Simulation summary

scandium oxyiodide (ScOI) [Pmmn] was studied in PBEsol, on the structure from r²SCAN+D4, where its ε∞ (PBEsol) equals 4.92.

Within PBEsol, on the structure from r²SCAN+rVV10, CsHgScSe3 [Cmcm] is found to have an ε∞ (PBEsol) of 7.32.